Computed values

Formula & System & Method & Remark & Total carbon spin population [electrons] & Total silicon spin population [electrons] \\
\hline
4H-carborundum & interstitial silicon ($\mathrm{Si_{i}}$), spin-1/2 defect in the -1 charge state, near-C1 symmetry, 4H host & r²SCAN on HSE06 geometries & this charge is never the stable one & 0.34 & 0.66 \\